Na3HPo [No. 221]
functional: r²SCAN shifted to the HSE06 gap+SOC
direct absorption at 589 nm: 0.00 per μm
efficiency of an ideal solar cell 0.5 μm thick by direct absorption: 15.4 %

thiospinel Ni2CoS4 [Fd-3m]
functional: r2SCAN
mean Bader basin volume (Ni): 9.4 Å³
mean Bader basin volume (Co): 12.2 Å³
mean Bader basin volume (S): 19.1 Å³

Zn4PdRh3 [No. 123]
functional: r2SCAN
mean Bader basin volume (Rh): 16.2 Å³
mean Bader basin volume (Pd): 16.5 Å³
mean Bader basin volume (Zn): 10.6 Å³

Au3PtSr4 [No. 25]
functional: r2SCAN
interband ε2 (0.5 eV): 21
interband ε2 (0.75 eV): 14
interband ε2 (1 eV): 18
interband ε2 (1.25 eV): 14
interband ε2 (1.5 eV): 11
interband ε2 (2 eV): 8.8

Mn2NaFr3Cl8 [No. 164]
functional: r²SCAN+U+rVV10
net magnetic moment: 0.00 μB per atom

Zn3AuMg [No. 11]
functional: r2SCAN
states at the Fermi level: 0.32 per eV per atom

Zn11PdZr [No. 12]
functional: r2SCAN
field gradient Vzz (Zr): -2.04 ×10²¹ V/m²
field gradient's asymmetry (Zr): 0.01
quadrupole coupling size (Zr): 8.67 MHz
highest NQR line (Zr): 2.60 MHz
field gradient Vzz (Pd): -1.93 ×10²¹ V/m²
field gradient's asymmetry (Pd): 0.26

C11H11N3O2 [No. 9]
functional: r²SCAN+rVV10
volume: 9.2 Å³ per atom